When an O atom (bonded to 1 In, 1 Ga and 2 Zn; 3.47 Å from the defect) at interstitial H (charge +1; as a hydroxyl; nearest metals Zn at 2.4 Å, Ga at 2.5 Å, Ga at 2.6 Å, In at 2.8 Å and In at 3.0 Å) in underdense amorphous InGaZnO₄ of density 4.75 g/cm³ is calculated with r²SCAN (remark: not checked against measurements; a learned potential made the glass; includes a lasting rearrangement of the glass; without the cell's charged background, about 0.2 eV higher per unit of positive charge; with the core hole its sign may differ), the initial-state ΔBE(O 1s) vs. the O mean in the defect-free film is 0.66 eV and the O 1s binding energy shift in the initial-state approximation, relative to the same atom without the defect is 0.31 eV.